[detailed balance with unit sticking on r2SCAN+rVV10//rev-vdW-DF2] adsorbed MoOBr on Mo(321) (remark: the same calculation in rev-vdW-DF2 missed its lab check on binding energies; some starts fell apart, so it may be short-lived): log10 k_des(200 °C) in s⁻¹ = -56.7, log10 k_des(300 °C) in s⁻¹ = -43.6, log10 k_des(400 °C) in s⁻¹ = -34.4